Computed values

Q: What does HISS give for a Si dangling bond (backed by three C) with added OH near the interface of SiO2 on the polar faces of 4H-SiC (model 2) (0.8 Å into the 4H-SiC from its (0001) silicon-face interface with SiO2 (interface 1)) (remark: one site in one model; the site was built around H, so may be tight; a lower structure may be missing; its depth differs with its charge; not checked against measurements)?
A: The passivation reaction energy (negative if exothermic) exchanging atoms with O2 molecules and H2 molecules (Fermi level at mid-gap of 4H-SiC) is -4.43 eV and the reaction energy for defect + H2O → passivated defect + 1/2 H2 (negative if exothermic), Fermi level at midgap of 4H-SiC is -1.67 eV.